Within r2SCAN+rVV10, tetragonal (P42/nmc) Hf0.5Zr0.5O2 with Y on 3.12% of the cation sites, Sc on 3.12% of the cation sites and compensating vacancies on 1.56% of the O sites (stress-free, one quasi-random Hf15Zr15YScO63 cell) (remark: not checked against measurements) is found to have a pseudocubic short-axis length of 5.071 angstrom, a b_pc (a_pc ≤ b_pc ≤ c_pc) of 5.074 angstrom and a longest pseudocubic lattice constant of 5.173 angstrom.
the antipolar Pbca phase of HfO₂ with 12.5% cation-site Y and 6.25% anion-site F substitution (fully relaxed Hf₂₈Y₄O₆₀F₄ supercell, one special quasi-random structure) was studied in r2SCAN meta-GGA (remark: not checked against measurements), where its pseudocubic short-axis length equals 5.061 angstrom, its b_pc (a_pc ≤ b_pc ≤ c_pc) equals 5.120 angstrom and its longest pseudocubic lattice constant equals 5.259 angstrom.
Hf₀.₇₅Zr₀.₂₅O₂:La (12.5 cat%) in the monoclinic P21/c phase with compensating V_O on 3.12% of sites (fully relaxed Hf₂₁Zr₇La₄O₆₂ supercell, one special quasi-random structure) was studied in DFT-LDA (remark: not checked against measurements), where its pseudocubic short-axis length equals 5.143 angstrom, its b_pc (a_pc ≤ b_pc ≤ c_pc) equals 5.195 angstrom and its longest pseudocubic lattice constant equals 5.276 angstrom.
Within DFT-LDA, barium-doped tetragonal ZrO₂ (space group P42/nmc) with Ba on 3.12% of its cation sites and compensating vacancies on 1.56% of its O sites (epitaxial constraint: polar phase (111), biaxial strain -1%, orientation of lowest energy for this phase, 1 SQS, Zr₃₁BaO₆₃) (remark: not checked against measurements) is found to have a pseudocubic short-axis length of 5.049 angstrom, a b_pc (a_pc ≤ b_pc ≤ c_pc) of 5.054 angstrom and a longest pseudocubic lattice constant of 5.131 angstrom.
monoclinic (P21/c) Hf0.5Zr0.5O2 with La on 6.25% of the cation sites and compensating vacancies on 1.56% of the O sites (clamped to the polar phase's (001) plane at -3% biaxial strain, in its own lowest orientation, one quasi-random Hf15Zr15La2O63 cell) was studied in r2SCAN+rVV10 (remark: not checked against measurements), where its pseudocubic short-axis length equals 4.914 angstrom, its b_pc (a_pc ≤ b_pc ≤ c_pc) equals 5.123 angstrom and its longest pseudocubic lattice constant equals 5.396 angstrom.
HfO₂:In (6.25 cat%) in the monoclinic P21/c phase with compensating V_O on 1.56% of sites (epitaxial constraint: polar phase (111), biaxial strain -2%, orientation of lowest energy for this phase, 1 SQS, Hf₃₀In₂O₆₃) was studied in r2SCAN meta-GGA (remark: not checked against measurements; the monoclinic phase is strongly distorted), where its pseudocubic short-axis length equals 5.040 angstrom, its b_pc (a_pc ≤ b_pc ≤ c_pc) equals 5.156 angstrom and its longest pseudocubic lattice constant equals 5.357 angstrom.
the tetragonal P42/nmc phase of ZrO₂ with 6.25% Si on cation sites, the dopants filling neighbouring cation planes one after another, planes normal to the polar phase's b axis (Zr₃₀Si₂O₆₄ supercell, cell shape and volume relaxed to zero stress) was studied in GGA-PBEsol (remark: not checked against measurements), where its pseudocubic short-axis length equals 5.057 angstrom, its b_pc (a_pc ≤ b_pc ≤ c_pc) equals 5.062 angstrom and its longest pseudocubic lattice constant equals 5.129 angstrom.
Within r2SCAN meta-GGA, Hf₀.₅Zr₀.₅O₂ (polar orthorhombic Pca2₁) doped with Y on 6.25% of the cation sublattice and charge-balanced by vacancies on 1.56% of O sites (epitaxial constraint: polar phase (111), biaxial strain +3%, orientation of lowest energy for this phase, 1 SQS, Hf₁₅Zr₁₅Y₂O₆₃) (remark: not checked against measurements) is found to have a pseudocubic short-axis length of 5.139 angstrom, a b_pc (a_pc ≤ b_pc ≤ c_pc) of 5.148 angstrom and a longest pseudocubic lattice constant of 5.341 angstrom.
La/Nb-codoped ZrO₂ in the antipolar Pbca phase, 12.5 cation% La and 12.5 cation% Nb (fully relaxed Zr₂₄La₄Nb₄O₆₄ supercell, one special quasi-random structure) was studied in r2SCAN+rVV10 (remark: not checked against measurements), where its pseudocubic short-axis length equals 5.096 angstrom, its b_pc (a_pc ≤ b_pc ≤ c_pc) equals 5.145 angstrom and its longest pseudocubic lattice constant equals 5.296 angstrom.
monoclinic (P21/c) Hf0.5Zr0.5O2 with Ga on 6.25% of the cation sites and compensating vacancies on 1.56% of the O sites (clamped to the polar phase's (001) plane at +3% biaxial strain, in its own lowest orientation, one quasi-random Hf15Zr15Ga2O63 cell) was studied in DFT-LDA (remark: not checked against measurements), where its pseudocubic short-axis length equals 5.041 angstrom, its b_pc (a_pc ≤ b_pc ≤ c_pc) equals 5.135 angstrom and its longest pseudocubic lattice constant equals 5.341 angstrom.
Within GGA-PBEsol, the tetragonal (P42/nmc) phase of HfO₂ with cation-site Nb on 6.25% of cation sites and anion-site N on 3.12% of anion sites (fully relaxed Hf₃₀Nb₂O₆₂N₂ supercell, one special quasi-random structure) (remark: not checked against measurements; the tetragonal cell has distorted in this method) is found to have a pseudocubic short-axis length of 5.049 angstrom, a b_pc (a_pc ≤ b_pc ≤ c_pc) of 5.080 angstrom and a longest pseudocubic lattice constant of 5.177 angstrom.
Within GGA-PBEsol, the antipolar Pbca phase of HfO₂ with 3.12% cation-site Ta and 1.56% anion-site N substitution (fully relaxed Hf₃₁TaO₆₃N supercell, one special quasi-random structure) (remark: not checked against measurements) is found to have a pseudocubic short-axis length of 4.988 angstrom, a b_pc (a_pc ≤ b_pc ≤ c_pc) of 5.045 angstrom and a longest pseudocubic lattice constant of 5.214 angstrom.